DFT results

a collision-limit estimate on PBE0-D3(BJ) run on gas-phase reaction Ag(hfac)(C2H4) → Ag(hfac) + C2H4, hfac: hexafluoroacetylacetonato (remark: not checked against measurements) finished: log10 of an upper bound on the high-pressure rate constant in s⁻¹ at 200 °C = 5.2, log10 of an upper bound on the high-pressure rate constant in s⁻¹ at 300 °C = 7.5, log10 of an upper bound on the high-pressure rate constant in s⁻¹ at 400 °C = 9.0
rev-vdW-DF2 run on HCOO adsorbed on Ir(111) precovered with 1.9 (MeCp) per nm², 1.61 nm² cell finished: shortest O–Ir bond length between adsorbate and surface = 2.14 Å, longest O-C bond length in the adsorbate = 1.27 Å, intra-adsorbate C–H bond length = 1.11 Å